According to r²SCAN, the (101) surface of Ni5Cu [P4/mmm] (4.8 Å film) has a magnetic moment of 0.67 μB/atom.